According to PBE+rVV10L, HfTe2 (P-3m1) (+2% biaxial strain in the (0001) plane, other dimensions held) has a computed energy band gap of 0.0 eV.

At the PBEsol level, ordered Ga0.5Al0.5N (#156) (-2.25% uniaxial strain parallel to [0001]) shows a computed minimum direct band gap of 2.792 eV.

According to PET-OMat-S (machine-learned potential), Ca3P2 (P-3m1) (-2% uniaxial strain along [11-20]) has an E(ε) − E(0) of 1.476 meV per atom and a longitudinal stress in uniaxial tension (+) or compression (−) of -0.883 GPa.

According to PBEsol, wurtzite ZnSe (#186) ((0001) biaxial strain, ε = +1%) has an E(ε) − E(0) of 1.620 meV per atom and a mean in-plane stress σ∥ (positive = tensile) of 1.283 GPa.

According to PET-OMat-S (machine-learned potential), Cu3 Mg1 O4 (#156) has a bulk elastic modulus of 131 GPa.

According to rigid-ion Morse (force field), Mg1 O3 Zn2 (#156) has a min. optical phonon freq. at Γ (imag. as negative) of 57.53 cm-1.

At the HSE06@PBE level, In4 S1 Se2 Te1 (#156) shows a computed energy band gap of 0.7 eV.

At the SevenNet-0 (machine-learned potential) level, O8 Ti3 V1 (#21) shows a min. optical phonon freq. at Γ (imag. as negative) of -142.5 cm-1.

According to LDA, Ta4NbMo3C4 (Pm) has a DOS within ~0.4 eV of EF of 0.407 states/eV per atom.

According to PBEsol, Mg3Zn5O8 (Pm) (Pm order with 54% unlike pairs) has a volume of 12 Å^3/atom.

According to SevenNet-l3i5 (machine-learned potential), Ag1 Cl6 Cs2 Y1 (#225) ((001) biaxial strain, ε = +1%) has a volume of 32 Å^3/atom.

At the PBE level, Cr1 P1 (#194) (fixed CrAs cell) shows a mean nearest-neighbour distance of 2.533 Å and a mean distance between the phosphorus site and the 6 closest atoms of 2.533 Å.